Calculated properties

Q: What does LAK on r²SCAN geometries give for an In atom (bonded to 6 O; to 7 O without the defect; 2.38 Å from the defect) at an O vacancy (charge 0; the missing O was bonded to 2 In and 2 Ga; nearest metals Ga at 1.6 Å, In at 2.1 Å, Ga at 2.2 Å, In at 2.4 Å and Ga at 3.4 Å) in amorphous In-Ga oxide (In:Ga = 2:1) (remark: such values missed their lab check, which had only other elements; a learned potential made the glass; the structure isn't a minimum in HSE06)?
A: The C_Q(¹¹⁵In) is -276 MHz.

Task: estimate the DFT (r2SCAN) result for an In atom (bonded to 6 O; 3.72 Å from the defect) at an O vacancy holding one H (charge +1; as H on metal; the missing O was bonded to 2 In, 1 Ga and 1 Zn; nearest metals Ga at 1.7 Å, In at 2.2 Å, In at 2.3 Å, Zn at 2.7 Å and Ga at 3.2 Å) in amorphous multicomponent oxide with In, Ga and Zn cations in a mole ratio of 3:1:1 (remark: such values missed their lab check, which had only other elements; a learned potential made the glass; includes a lasting rearrangement of the glass).
Answer: C_Q(¹¹⁵In) 242 MHz and EFG asymmetry parameter η 0.18